Computed values

Compound & Space group & System & Functional & Specific surface energy [J/m²] \\
\hline
Sc3Zn2Ga & P-3m1 & (11-20) surface, 4.7 Å film & GGA-PBEsol & 1.48 \\